bare W(110), inhibitor layer of butyltrihydroxysilane (bound by Si(nBu)(OH)3 → SiC4H11O3* + ½ H2), 1.48 nm² cell by RPBE//r2SCAN+rVV10 (remark: r2SCAN+rVV10 missed its lab check on layers' densities and losses; its electronic state is in doubt) -> reaction energy per added molecule (from 4 to 4.7 per nm²) 0.12 eV, reaction energy per added molecule (from 4.7 to 5.4 per nm²) 2.31 eV, reaction energy per added molecule (from 5.4 to 6.1 per nm²) 4.67 eV
bare Ru(0001), inhibitor layer of hexamethyldisilazane (bound by SiMe3(NHSiMe3) → Si2C6H18N* + ½ H2), 1.57 nm² cell by rev-vdW-DF2//r2SCAN+rVV10 (remark: r2SCAN+rVV10 missed its lab check on layers' densities and losses; its electronic state is in doubt) -> reaction energy per added molecule (from 1.9 to 2.5 per nm²) -0.26 eV
bare Cu(100), ordered monolayer of the carboxylic acid C12H24O2 (R-COOH → RCOO* + ½ H2, R = undecyl) by r2SCAN+rVV10 on rev-vdW-DF2 geometries (remark: not checked against measurements; a small difference, which magnifies errors) -> reaction energy per added molecule (on going from 3.94 to 4.51 per nm², negative if favourable) -1.7 eV, reaction energy per added molecule (on going from 4.51 to 5.26 per nm², negative if favourable) -2.3 eV
amorphous Ta2O5 surface with an OH density of 4.7 nm⁻², inhibitor layer of aniline (bound by aniline + OH* → C6H6N* + H2O), 1.27 nm² cell by rev-vdW-DF2//r2SCAN+rVV10 (remark: r2SCAN+rVV10 missed its lab check on layers' densities and losses; one patch of a glass that a learned potential made; the full layer is unfavourable at 200 °C and 100 Pa; the slab has a lower form) -> reaction energy per added molecule (from 3.1 to 3.9 per nm²) 0.34 eV
amorphous HfO2 surface with an OH density of 6.7 nm⁻², inhibitor layer of acetylacetone (enol) (bound by Hacac + OH* → C5H7O2* + H2O), 1.19 nm² cell by r2SCAN+rVV10 (remark: this method missed its lab check on layers' densities and losses; one patch of a glass that a learned potential made) -> reaction energy per added molecule (from 0 to 0.8 per nm²) -0.73 eV, reaction energy per added molecule (from 0.8 to 1.7 per nm²) -0.56 eV, reaction energy per added molecule (from 1.7 to 2.5 per nm²) -0.67 eV, reaction energy per added molecule (from 2.5 to 3.3 per nm²) -0.37 eV, reaction energy per added molecule (from 3.3 to 4.2 per nm²) 0.62 eV
adsorbate-free Au(111) surface, ordered monolayer of the thiol C18H38S (R-SH → RS* + ½ H2, R = octadecyl) by r2SCAN+rVV10 on rev-vdW-DF2 geometries (remark: not checked against measurements; without the metal adatoms that real thiolates bind; without the herringbone reconstruction; a small difference, which magnifies errors) -> reaction energy per added molecule (on going from 3.92 to 4.58 per nm², negative if favourable) -1.8 eV, reaction energy per added molecule (on going from 4.58 to 5.49 per nm², negative if favourable) -1.4 eV
amorphous Si3N4 surface with 4.3 NH2 nm⁻² and 4.3 NH nm⁻², inhibitor layer of pyrrole (bound by pyrrole → C4H4N* + H*, opening a bond of the surface), 1.16 nm² cell by optB88-vdW//r2SCAN+rVV10 (remark: r2SCAN+rVV10 missed its lab check on layers' densities and losses; one more molecule would fit; one patch of a glass that a learned potential made; sensitive to the site; the slab has a lower form; this layer may not form) -> reaction energy per added molecule (from 0.9 to 1.7 per nm²) -1.15 eV, reaction energy per added molecule (from 1.7 to 2.6 per nm²) -0.14 eV
amorphous SiO2 with 4.1 OH per nm², inhibitor layer of aniline (bound by aniline + OH* → C6H6N* + H2O), 1.45 nm² cell by rev-vdW-DF2//r2SCAN+rVV10 (remark: r2SCAN+rVV10 missed its lab check on layers' densities and losses; one patch of a glass that a learned potential made; the full layer is unfavourable at 200 °C and 100 Pa; the slab has a lower form; this layer may not form) -> reaction energy per added molecule (from 2.8 to 3.4 per nm²) 0.29 eV, reaction energy per added molecule (from 3.4 to 4.1 per nm²) 0.76 eV
clean (001) surface of monoclinic WO3, ordered monolayer of the carboxylic acid C9H18O2 (R-COOH → RCOO* + H*, R = octyl, H* on a surface anion) by r2SCAN+rVV10 on rev-vdW-DF2 geometries (remark: not checked against measurements; a small difference, which magnifies errors; at one density or more, protons moved, so the layer isn't quite the equation's product) -> reaction energy per added molecule (on going from 1.84 to 3.69 per nm², negative if favourable) -2.1 eV
bare anatase TiO2(101) slab, ordered monolayer of the thiol C6H6S (R-SH → RS* + H*, R = phenyl, H* on a surface anion) by optB88-vdW on rev-vdW-DF2 geometries (remark: not checked against measurements; a small difference, which magnifies errors) -> reaction energy per added molecule (on going from 3.45 to 5.17 per nm², negative if favourable) -0.2 eV
pristine C54-TiSi2(001), inhibitor layer of acetylacetone (enol) (bound by Hacac → C5H7O2* + H*), 1.57 nm² cell by optB88-vdW//r2SCAN+rVV10 (remark: r2SCAN+rVV10 missed its lab check on layers' densities and losses; the slab has a lower form) -> reaction energy per added molecule (from 0 to 0.6 per nm²) -3.05 eV, reaction energy per added molecule (from 0.6 to 1.3 per nm²) -3.05 eV, reaction energy per added molecule (from 1.3 to 1.9 per nm²) -2.86 eV, reaction energy per added molecule (from 1.9 to 2.6 per nm²) -2.93 eV, reaction energy per added molecule (from 2.6 to 3.2 per nm²) 0.01 eV
hydroxylated α-Al2O3(0001), with 15.3 bridging OH per nm², ordered monolayer of the silanetriol C6H8O3Si (O-H* + R-Si(OH)3 → O-Si(OH)2R* + H2O, R = phenyl) by r2SCAN+rVV10 on rev-vdW-DF2 geometries (remark: not checked against measurements; the silanes aren't cross-linked; a small difference, which magnifies errors) -> reaction energy per added molecule (on going from 3.41 to 5.11 per nm², negative if favourable) 1.9 eV